At the PET-MAD-S 1.6 (machine-learned potential) level, Si (#12) (biaxially strained by +1.2% in the (010) plane) (remark: without LO-TO splitting) shows a maximum zone-center phonon frequency (no LO-TO splitting) of 522 cm-1. In experiments on unstrained Si (Fd-3m), the highest zone-centre phonon is 520 cm⁻¹ (Raman scattering). According to rVV10, C₆H₁₆Al₂Cl₄N₂ (#2) (P = 0.5 GPa) (remark: without LO-TO splitting) has a maximum zone-center phonon frequency (no LO-TO splitting) of 3051 cm-1. At the rev-vdW-DF2 level, HfSnS₃Se (#6) (remark: without LO-TO splitting) shows a maximum zone-center phonon frequency (no LO-TO splitting) of 311 cm-1. At the PET-OMat-S (machine-learned potential) level, Ge₇Se₆Te (#12) (remark: without LO-TO splitting) shows a maximum zone-center phonon frequency (no LO-TO splitting) of 171 cm-1. At the PET-OMat-S+D3(BJ) (machine-learned potential) level, C10H24Cu2N4O8 (P-1) (remark: not the ground state; without LO-TO splitting) shows a maximum zone-center phonon frequency (no LO-TO splitting) of 3104 cm-1. At the rVV10 level, C₃₈H₂₂ (#14) (P = 0.5 GPa) (remark: without LO-TO splitting) shows a maximum zone-center phonon frequency (no LO-TO splitting) of 3144 cm-1. At the PET-OMat-S (machine-learned potential) level, ReZrSe₄ (#65) (remark: without LO-TO splitting) shows a maximum zone-center phonon frequency (no LO-TO splitting) of 249 cm-1. At the SevenNet-l3i5 (machine-learned potential) level, HfZr₂N (#65) (remark: without LO-TO splitting) shows a maximum zone-center phonon frequency (no LO-TO splitting) of 491 cm-1.